First-principles data

With PBE+D3, we obtain for Ga3AlN2As2 [Cmm2] a mean atomic volume of 16.6 Å^3/atom.
Calculations on Ga₄P₃N [Cm] with rSCAN yield a mean atomic volume of 18.1 Å^3/atom.